Simulation summary

According to HSE06, AlCl3 (C2/m) has a calculated Eg^dir of 6.67 eV.
According to HSE06, RbLuO2 (R-3m) has a calculated Eg^dir of 5.16 eV.
According to HSE06, Ag2RuTaO6 (R-3) has a calculated Eg^dir of 1.24 eV and a calculated density of 8.48 g/cm^3.
At the HSE06 level, aluminum phosphate (P2_1) shows a calculated Eg^dir of 7.44 eV.
At the HSE06 level, LiInP2Se6 (P-31c) shows a calculated Eg^dir of 2.20 eV.
According to HSE06, PbSnMo2S6 (P2) has a calculated Eg^dir of 0.89 eV.
According to HSE06, Ra2BaWO6 (R-3) has a calculated Eg^dir of 4.28 eV.
According to PBE, YCuS2 (P2_1/c) has a calculated Eg^dir of 1.21 eV.